| Formula | System | Theory | Result |
|---|---|---|---|
| Ga(OH)2(H2O)-NHGa(OH)2(H2O) (GaN cluster model) + Cl⁻ at TS1 of aqueous Ga-N bond cleavage | 3 further explicit waters, etchant at 1 mol/L, a path on which the metal first binds the new group; at this point: Ga-Cl forms and H transfer | B3LYP-D4/C-PCM | Ga-N bond distance (bond to the leaving group) 1.985 Å; imaginary frequency (absolute value) 607 cm^-1; incipient Ga–Cl bond length 2.753 Å; attack angle relative to the bond to the leaving group 85 ° |
| transition state in the aqueous cleavage of the Ga-N bond of Ga(OH)2(H2O)-NH2 (a cluster model of GaN) by acid hydrolysis with H3O⁺ | 3 further explicit waters, etchant at 1 mol/L, hydrolysis; at this point: Ga-N breaks and H transfer | B3LYP-D4/C-PCM | Ga-N bond distance (bond to the leaving group) 2.883 Å; imaginary frequency (absolute value) 194 cm^-1 |
| gaseous [Ga(NH2)]2 | - | PBE0-D3(BJ) | d(Ga-N), centre to ligand 2.122 Å; IAO atomic charge at the Ga centre 0.31 e; QTAIM charge on the central Ga 0.60 e; d(M···M), M = central atom 3.154 Å |
| gaseous Ga(NH3) | name: amminegallium | ωB97X-D3(BJ) | d(Ga–N) 2.450 Å |
| transition state 2 of the aqueous-phase Ga(OH)2(H2O)-NHGa(OH)2(H2O) + H3PO4 reaction (Ga–N scission, cluster model of GaN) | 3 further explicit waters, etchant at 1 mol/L, a path on which the metal first binds the new group; at this point: Ga-N breaks and H transfer | B3LYP-D4/C-PCM | Ga-N bond distance (bond to the leaving group) 3.117 Å; imaginary frequency (absolute value) 75 cm^-1 |
| first transition state in the aqueous oxidation of the Ga-N bond of Ga(OH)2(H2O)-NH2 (a cluster model of GaN) by H2O2 | 3 further explicit waters, etchant at 1 mol/L, multistep oxidation; at this point: Ga-O forms and 2 H transfers | B3LYP-D4/C-PCM | Ga-N bond distance (bond to the leaving group) 2.093 Å; imaginary frequency (absolute value) 793 cm^-1; incipient Ga–O bond length 2.151 Å; attack angle relative to the bond to the leaving group 177 ° |